Simulation summary

| Crystal | Symmetry | Method | Result |
|---|---|---|---|
| Ca2Mg3Cu | P63/mmc | r2SCAN meta-GGA | CIE L* 91; a* -3; CIELAB b* (+ yellow, − blue) 12; C* (CIELAB color) 13 |
| CaSn2Sb2 | Cmcm, orthorhombic | r2SCAN+rVV10 | 5p-projected electron count per Sb site in the occupied bands 3.7; occupied Sb 5p band center relative to the Fermi level -2.59 eV |